When tetragonal CoRu₃WTi₃ (P4mm, no. 99) is calculated with MACE-MPA-0 (machine-learned potential), the C44 is 88.66 GPa, the ν_VRH is 0.346, the longitudinal wave speed cL in a polycrystal is 5.877 km/s, the transverse elastic wave velocity in the polycrystal is 2.851 km/s and the elastic-constant Debye temperature TD is 393.0 K.
We ran HSE06 hybrid DFT on orthorhombic Ni₅Co₇ (Pmm2, no. 25) (+1% uniaxial strain parallel to [001]) (remark: doubtful: the cell isn't fully relaxed) and found that its volume is 11.8 Å³/atom.
We ran HSE06+D3 on hexagonal MoW₂Se₆ (P6̄m2, no. 187) and found that its theoretical minimum vertical band gap is 1.782 eV and its direction-averaged hole mass mh (harmonic mean) is 0.879 m0.
We ran DFT (PBEsol) on Ta4RuCo7 (P2/m) (+2.4% biaxial strain in the (001) plane, other dimensions held) and found that its average nearest-neighbour interatomic distance is 2.501 Å, its shortest Co nearest-neighbour distance is 2.365 Å and its distance from cobalt to the furthest atom in its first coordination sphere is 2.926 Å.
We ran HSE06 hybrid DFT on rhombohedral Sn₃In₃Au₄Sb₂ (R3m, no. 160) and found that its theoretical band-gap energy is 0.00 eV.
We ran r2SCAN+D3(BJ) on rhombohedral SnPbO₃ (R3̄c, no. 167) (pressure: 6 GPa) (remark: doubtful: it includes the strain energy of another functional's geometry) and found that its H − H(Fd3̄m) is -187.5 meV atom⁻¹.
We ran HSE06 hybrid DFT on tetragonal Zn₅Pd₄Rh (P4/mmm, no. 123) (+3% uniaxial strain parallel to [001]) and found that its DOS within ~0.2 eV of EF is 0.216 states/eV per atom.
When trigonal AlInPSb (P3m1, no. 156) is calculated with r2SCAN meta-GGA, the C13 is 29.49 GPa, the C33 is 131.3 GPa, the C44 is 25.31 GPa, the ν_VRH is 0.275, the Vickers hardness predicted by an empirical model is 4.880 GPa and the longitudinal wave speed cL in a polycrystal is 4.837 km/s.
When trigonal Co₂MoTi₃ (P3̄m1, no. 164) (at the lattice parameters of Ti₃MoRh₂) is calculated with r2SCAN meta-GGA (remark: doubtful), the DOS within ~0.4 eV of EF is 0.623 states/eV per atom, the spin polarization ratio near the Fermi energy is 22.20 % and the largest local spin magnetic moment μ_spin is 1.372 μ_B.
We ran DFT-LDA on trigonal GaCrMoC (P3̄m1, no. 164) (remark: doubtful: it includes the strain energy of another functional's geometry) and found that its formation energy per atom is -0.18 eV per atom.
We ran DFT (PBEsol) on rhombohedral Zn₃PbTe₄ (R3m, no. 160) and found that its formation energy per atom is -0.30 eV per atom.
We ran HSE06 hybrid DFT on rhombohedral Mn₆Si (R3̄m, no. 166) (remark: doubtful: the run may have ended in a false, metastable or unconverged electronic or spin state) and found that its DOS within ~0.2 eV of EF is 0.350 states/eV per atom, its spin polarization ratio near the Fermi energy is -35.60 % and its largest local spin magnetic moment μ_spin is 4.244 μ_B.
When trigonal BeNa₂GeSb₂ (P3m1, no. 156) is calculated with SCAN, the direction-averaged hole mass mh (harmonic mean) is 0.162 m0.
When MoCr4In (F-43m) is calculated with DFT (PBEsol), the ν_VRH is 0.313, the longitudinal wave speed cL in a polycrystal is 6.452 km/s, the transverse elastic wave velocity in the polycrystal is 3.365 km/s and the elastic-constant Debye temperature TD is 474.5 K.
We ran HSE06 hybrid DFT on orthorhombic YbI₂ (Pnnm, no. 58) and found that its unit-cell parameter a is 7.135 Å, its cell parameter along the b axis is 7.523 Å, its unit cell dimension c is 4.609 Å, its density is 5.731 g/cc, its average nearest-neighbour interatomic distance is 3.111 Å and its shortest I nearest-neighbour distance is 3.111 Å. In experiments on YbI2 (hexagonal, P-3m1), the density is 5.8 g/cm³.
When rhombohedral GaCrCo₂O₆ (R3, no. 146) ((0001) biaxial strain, ε = -1.6%) is calculated with WC, the largest local spin magnetic moment μ_spin is 2.425 μ_B.